Calculated properties

Calculations on Ba3Pd3Zn3Ga2Si (Cm) with optPBE-vdW yield an enthalpy of formation of -0.50 eV/atom.

Calculations on RbCs2K2F5 (C2/m) with r2SCAN+rVV10 yield a V/N of 22.1 Å³ per atom.

With LAK, we obtain for B3 beryllium selenide (-1.2% biaxial strain in the (111) plane) a V/N of 17.2 Å³ per atom.

Calculations on TlCaSbBr2Cl4 (C2) (+3% uniaxial strain along [001]) with r2SCAN yield a distance from Sb to its farthest first-shell neighbor of 2.823 Å and a mean strain normal to the load axis of -0.726 %.

Calculations on Ni3MnS4 (P-43m) with LDA yield a DOS near EF (about ±0.2 eV) of 0.493 states/eV per atom.

With PBEsol+U, we obtain for Nb2GaCrO8 (C2/m) (remark: doubtful) an average electron effective mass of 3.13 m_0.

With LDA, we obtain for GaCoFeCrC (Pmmm) a net magnetic moment μ of 0.48 Bohr magnetons per atom.

Calculations on Ga4GeO4 (I-4) with PBEsol yield an elastic Debye temperature θD of 346.6 K.

Calculations on SrMgAg2 (R-3m) with r2SCAN yield an enthalpy of formation of -0.24 eV/atom.

Calculations on ordered Hg0.5Zn0.5Se (P-4m2) (at 4.5 GPa) with TASK yield a theoretical energy gap of 1.22 eV.

With HSE06, we obtain for Ba2Zn4AlGaGe2 (Amm2) (on the lattice of Ba2Zn4AlGaSn2) a theoretical energy gap of 0.00 eV.

With PBEsol+D3(BJ), we obtain for Cd4ZnSTe4 (R3m) a theoretical energy gap of 0.25 eV.